Calculated properties

r2SCAN meta-GGA gives GaNi₆Sb (space group No. 123) a ΔHf of -0.2 eV atom⁻¹. r2SCAN+rVV10 predicts that GaI₈In₂Rb (space group No. 147) has a main component Vzz of the EFG tensor at Rb of 0.077 ×10²¹ V/m², a η of the EFG at Rb of 0.00, a Rb quadrupolar coupling constant CQ (absolute value) of 0.248 MHz, a position of the highest-frequency peak in the rubidium NQR spectrum of 0.124 MHz, a main component Vzz of the EFG tensor at In of -0.62 ×10²¹ V/m² and a η of the EFG at In of 0.00. r2SCAN meta-GGA gives MnPd9Sb2 (space group P4/mmm) a Sb quadrupolar coupling constant CQ (absolute value) of 4.80 MHz and a position of the highest-frequency peak in the antimony NQR spectrum of 1.44 MHz. r2SCAN meta-GGA gives CaFe2O4-type NaO₄Rh₂ a Rh–O nearest-neighbor distance of 1.99 Å and a Na–O nearest-neighbor distance of 2.37 Å. r2SCAN shifted to the HSE06 gap predicts that AgInO₈W₂ (space group No. 15) has a refractive index along the b axis at 589 nm of 2.23, a refractive index at 589 nm at 5° to the c axis of 2.31 and a n(589 nm) nearly ⊥ bc of 2.41. r2SCAN+rVV10 shifted to the HSE06 gap gives Tl2ZrI2Br4 (space group C2/m) a photon energy hν at the 1 per micron onset of direct absorption of 3.13 eV, a theoretical absorption onset relative to the band gap of 0.08 eV, a photon energy hν at the 10 per micron onset of direct absorption of 3.41 eV, a linear absorption coefficient (direct transitions, 589 nm) of 0.00 per μm and an ideal solar cell efficiency for a 0.5 μm thick absorber with direct absorption only of 3.1 %. r2SCAN meta-GGA gives AlMnV (space group No. 129) an ε″ (interband, 3 eV) of 24 and an ε″ (interband, 5 eV) of 10. r2SCAN+U shifted to the HSE06 gap predicts that NiO₈Te₃Zn (space group No. 5) has a n (λ = 589 nm, E at 33° to a) of 2.04, a refractive index along the b axis at 589 nm of 2.06 and a refractive index at 589 nm at 25° to the c axis of 2.19.